DFT results

PBEsol run on TaVO5 (P2/m) finished: mean distance from the V site to its 6 nearest neighbours = 1.902 Å
PBE run on LiAgV2O4 (P2/m) finished: mean distance from the V site to its 6 nearest neighbours = 2.030 Å
PBE run on WV5N6 (C2/m) finished: mean distance from the V site to its 6 nearest neighbours = 2.085 Å
PBE run on Li4SbVO6 (C2) finished: mean distance from the V site to its 6 nearest neighbours = 2.035 Å
rev-vdW-DF2 run on Hf2VS3Te3 (Cm) (remark: doubtful) finished: mean distance from the V site to its 6 nearest neighbours = 2.579 Å
PBEsol run on HfZrV4N6 (C2/m) finished: mean distance from the V site to its 6 nearest neighbours = 2.116 Å
PBE run on HfTi2VN4 (P2/m) finished: mean distance from the V site to its 6 nearest neighbours = 2.167 Å
PBE+D3(BJ) run on HfVCl8 (P2) finished: mean distance from the V site to its 6 nearest neighbours = 2.339 Å